Computed values

Within MACE-MPA-0 (machine-learned potential), SrBaNaO$_6$I (F-43m) (remark: doubtful: the cell and its end members may not have kept one structure) is found to have an energy of mixing from NaBa2O6I and NaSr2O6I in the Fm-3m structure of 6.130 meV/atom.